Calculated properties

a fit to the RPA's screening (on r²SCAN's bands) predicts that Ba2HgTeO6 (C2/m) has a screening wavenumber of 1.38 Å⁻¹.

a fit to the RPA's screening (on r²SCAN's bands) predicts that Ag3PSe4 (Pmn2_1) has a screening wavenumber of 1.23 Å⁻¹.

a fit to the RPA's screening (on r²SCAN's bands) gives RbBa2Sr2Ca2H5S4 (C2/m) a screening wavenumber of 1.21 Å⁻¹.

a fit to the RPA's screening (on r²SCAN's bands) gives CdZn4Te4S (Imm2) a screening wavenumber of 1.18 Å⁻¹.

a fit to the RPA's screening (on r²SCAN's bands) predicts that AlHfF7 (P2_1/c) has a screening wavenumber of 1.47 Å⁻¹.

a fit to the RPA's screening (on r²SCAN's bands) gives LiAg5Br6 (P3m1) a screening wavenumber of 1.22 Å⁻¹.

a fit to the RPA's screening (on r²SCAN's bands) predicts that CdBeTe2 (Pna2_1) has a screening wavenumber of 1.18 Å⁻¹.

a fit to the RPA's screening (on r²SCAN's bands) gives Ba8O(O2)7 (C2/m) a screening wavenumber of 1.39 Å⁻¹.

a fit to the RPA's screening (on r²SCAN's bands) predicts that Ag2CdGeSeS3 (Pc) has a screening wavenumber of 1.23 Å⁻¹.

a fit to the RPA's screening (on r²SCAN's bands) predicts that Tl2ScSbSe4 (R-3m) has a screening wavenumber of 1.19 Å⁻¹.

a fit to the RPA's screening (on r²SCAN's bands) predicts that ScGaN2 (Pna21) has a screening wavenumber of 1.39 Å⁻¹.

a fit to the RPA's screening (on r²SCAN's bands) gives Pb4ZrTiO12 (Cmmm) a screening wavenumber of 1.35 Å⁻¹.

a fit to the RPA's screening (on r²SCAN's bands) predicts that LuSnF7 (P2_1/c) has a screening wavenumber of 1.40 Å⁻¹.

a fit to the RPA's screening (on r²SCAN's bands) predicts that MgGa2GeN4 (Pmn21) has a screening wavenumber of 1.39 Å⁻¹.

a fit to the RPA's screening (on r²SCAN's bands) predicts that In5Ga2N7 (P2_1) has a screening wavenumber of 1.33 Å⁻¹.

a fit to the RPA's screening (on r²SCAN's bands) gives Si2P2H7 (P-1) a screening wavenumber of 1.13 Å⁻¹.

a fit to the RPA's screening (on r²SCAN's bands) gives Ca3Cd2As2Se2 (Pnnm) a screening wavenumber of 1.20 Å⁻¹.

a fit to the RPA's screening (on r²SCAN's bands) predicts that Ba3NF3 (P2_1/m) has a screening wavenumber of 1.24 Å⁻¹.

a fit to the RPA's screening (on r²SCAN's bands) predicts that HZO (P2_1) has a screening wavenumber of 1.50 Å⁻¹.

a fit to the RPA's screening (on r²SCAN's bands) gives Ag3InF6 (P2_1/c) a screening wavenumber of 1.41 Å⁻¹.

a fit to the RPA's screening (on r²SCAN's bands) gives NaLuO2 (R-3m) a screening wavenumber of 1.41 Å⁻¹.

a fit to the RPA's screening (on r²SCAN's bands) gives zinc silicon phosphide (P-4m2) a screening wavenumber of 1.27 Å⁻¹.

a fit to the RPA's screening (on r²SCAN's bands) predicts that SrO3 (Aea2) has a screening wavenumber of 1.43 Å⁻¹.

a fit to the RPA's screening (on r²SCAN's bands) gives Bi4TeSe5 (P-3m1) a screening wavenumber of 1.16 Å⁻¹.